Formula  Space group  System  expt.  Method  Remark  Result
GeC  P-6m2  sheet, 3 layers  -  AM05  -  electron affinity (EA) 3.35 eV
orthorhombic BaBr2 (001) surface  -  19.7 Å thick layer  -  r2SCAN  -  electron affinity (EA) 1.59 eV
CdHg3Te4  Pmm2  Al substituting for Hg (site 1 of 4), 1 in 12  -  r2SCAN  -  a-axis lattice constant 4.631 angstrom; b-axis lattice constant 18.82 angstrom; cell length c 6.509 angstrom; average bond length at the dopant site (4 nearest neighbors) 2.665 angstrom; per-atom volume change ΔV/V0 -0.235 %
B3 BeS  -  -  -  PBEsol  -  calculated lowest direct bandgap 5.525 eV
zincblende ZnTe (110) surface  -  12.9 Å thick layer  surface energy = 0.56 J/m² ((110) face, fracture energy, fracture experiments)  PET-OMat-S (machine-learned potential)  -  surface energy σ 0.24 J m⁻²
ordered WSi0.5Ge0.5  No. 25  neutral missing tungsten atom (next to 2 Ge and 4 Si), 32 atoms per supercell, pure elements as reference  -  PBE  -  formation enthalpy 1.88 eV
Sr6N2BiSb  No. 225  -  -  r²SCAN0  -  calculated bandgap energy 1.91 eV
SrBiO2I (100) surface  No. 63  11.7 Å thick layer  -  HSEsol  -  ionization potential (IP) 6.81 eV
CrSBr  No. 59  neutral missing chromium atom, 36 atoms/cell  -  r²SCAN+rVV10  -  calculated electronic gap between occupied and empty levels 0.161 eV
TaNbP2  Imm2  (010) surface, 5.0 Å film  -  PET-MAD-S 1.6 (machine-learned potential)  -  surface energy σ 2.82 J m⁻²
Si3CGe2  Cm  neutral Ge-on-C antisite, 30-atom cell, from the pure elements  -  PBE  -  formation enthalpy -0.13 eV
BeF2  No. 180  gold replacing beryllium, 1 of 9 replaced  -  PBE  -  net spin magnetic moment per cell 1 μ_B; largest atomic spin magnetic moment 0.635 μ_B
Na2PdAs2  Cmcm  (100) surface, 9.0 Å film  -  PBEsol  doubtful: it includes the strain energy of another functional's geometry  surface energy σ 0.44 J m⁻²
ordered W0.5Mo0.5Te2  No. 12  atomically thin sheet, layer count 2  -  LDA  doubtful  hole eff. mass (directional harmonic avg.) 0.551 m₀
Fe5Rh2Pd3  No. 123  -  -  PBE  -  total magnetic moment per atom 1.68 Bohr magnetons per atom
tetragonal LaOF  P4/nmm  neutral La interstitial, 24-atom cell  -  HSE06@PBE  -  calculated largest energy gap near the Fermi level 4.229 eV; calculated electronic gap between occupied and empty levels 0.976 eV; net spin magnetic moment per cell 1 μ_B; largest atomic spin magnetic moment 0.272 μ_B